Simulation summary

NaLiGe2Si2N6 [Cm, no. 8]
functional: PET-OMAD-S (machine-learned potential)
vt (polycrystal): 4.827 km/s
Debye temperature (elastic): 715.5 K

NaLi2Rh3O6 [C2/m, no. 12]
functional: DFT (PBE)
vt (polycrystal): 3.010 km/s
Debye temperature (elastic): 461.2 K